| formula | space group | system | method | result | measured |
|---|---|---|---|---|---|
| PdRuFe4 | Cmme | under biaxial strain of +2.4% in the (001) plane | GGA-PBE | unit-cell parameter a 2.981 Å; b 4.396 Å; c-axis length 24.47 Å; density 8.924 g/cm³; mean NN distance 2.471 Å; minimum distance from Pd to its nearest neighbors 2.612 Å | - |
| rutile SnO2 | P42/mnm | - | PBE+D3 | calculated lowest direct bandgap 0.751 eV | band gap 3.6 eV (tetragonal) |